First-principles data

Formula & Space group & Case & Method & Result & experimental value \\
\hline
Ta4Zr4C7 & I4/mmm & - & r²SCAN & bulk modulus K 258 GPa & - \\
Ta4AlSe9 & P3m1 & - & r2SCAN+D4 & bulk modulus K 29 GPa & - \\
TiCrFe2Sb2 & I-42d & - & GGA-PBEsol & cell volume per atom 15.8 Å^3/atom & - \\
RhY9Te8 & R-3 & (2-1-16) facet & r²SCAN & r2SCAN molecular adsorption energy of H2 -0.23 eV & - \\
K2GeP2 & Ibam & - & r2SCAN+rVV10 & modulus of rigidity (G) 13 GPa; Young's modulus E 33 GPa & - \\
Pb3O4H2 & P-42_1c & (101) facet, against: GaAs & band alignment (HSE06, as a correction to r2SCAN+rVV10) & HSE06 conduction band offset relative to GaAs for the most stable surface 2.26 eV; hybrid-functional (HSE06) hole barrier ΔE_v from GaAs for the most stable surface -0.06 eV; minimum band offset relative to GaAs (HSE06) -0.06 eV & - \\
Ta2Zn2Mg2O9 & P-3c1 & - & HSE & calculated direct band gap 4.98 eV; calculated E_gap with SO coupling 4.96 eV; ρ_calc 6.96 g/cc; energy above the convex hull of competing phases 23 meV/atom & - \\
AlNaGeTe4 & I-4 & - & DD-RSH-CAM with spin-orbit coupling & calculated DD-RSH-CAM minimum direct gap minus fundamental gap 0.28 eV & - \\
BiLaO4 & C2/c & - & r²SCAN & energy to create one oxygen vacancy on a crystal facet -0.05 eV & - \\
aluminum arsenite & C2/c & - & r2SCAN+rVV10 & cell volume per atom 10.8 Å^3/atom & - \\
Al6IrNb14C7 & P6_3/m & - & r²SCAN & cell volume per atom 14.6 Å^3/atom & - \\
Li6ZnGe3Te2S8 & C2 & - & HSE & calculated direct band gap 3.01 eV; calculated E_gap with SO coupling 2.94 eV & - \\
AlLaSi2S6 & R3 & - & r²SCAN & cell volume per atom 23.5 Å^3/atom & - \\
CuRb5Sb2 & R-3m & (10-11) facet, atoms: as cut & r2SCAN+rVV10 & semilocal IP 1.77 eV; semilocal EA 0.60 eV & - \\
CuCsTeS3 & P2_13 & - & r2SCAN+rVV10 & calculated band gap 1.90 eV & CuCsTeS3 (cubic): band gap = 2.15 eV \\
BeZnTe2 & P-4m2 & (112) facet & r²SCAN & surface energy γ 0.35 J m⁻² & - \\
In2Ba2Te3 & I2_13 & - & HSE & calculated band gap 1.33 eV & - \\
In2SiSe4 & I222 & - & r2SCAN+rVV10 & magnetic moment per atom 0.00 μ_B/atom & - \\
TiTl4O4 & P4_2/n & - & HSE & calculated direct band gap 2.58 eV & - \\
cadmium gallate & R-3m & - & HSE06 with spin-orbit coupling where it matters, over all directions & m_e* 0.26 m_e & - \\
CaMg2AsP & P21/m & carriers: holes & HSE06 with spin-orbit coupling where it matters, at 300 K & hole density-of-states effective mass (HSE06) 0.54 m_e & - \\
delta1-molybdenum mononitride & - & (10-10) facet & the study of adsorption in HSE06+D4 (starting from r2SCAN's structures) & energy of adsorption of CO from the D4-corrected HSE06 hybrid functional -1.85 eV & - \\
AlIn2NaF6 & Fm-3m & - & r²SCAN & ρ_calc 4.57 g/cc; energy above the convex hull of competing phases 49 meV/atom; E_coh 4.34 eV/atom & - \\
Rh3Sr2 & R-3m & - & r²SCAN & highest magnetic moment on any atom 0.69 Bohr magnetons; μ_0M_s 0.00 T; absolute value of the spin polarization at E_F 0.00 %; energy of the lowest non-ferromagnetic order relative to the ferromagnetic state -8 meV per magnetic atom & - \\